Q: What does PBEsol+DMFT give for LaCoIn4 (Cmcm, no. 63)?
A: The calculated band gap is 0.00 eV.

Q: What does PBEsol give for Al7P6Sb (Cm, no. 8) (uniaxial strain ∥ [010]: +0.75%)?
A: The calculated band gap is 0.53 eV.

Q: What does HSE06 give for ZrSi5C6 (P-4m2, no. 115)?
A: The calculated band gap is 1.39 eV.

Task: estimate the HISS+SOC result for La2Cu2AlGa5 (Amm2, no. 38) (uniaxial strain ∥ [001]: -2.4%).
Answer: calculated band gap 0.00 eV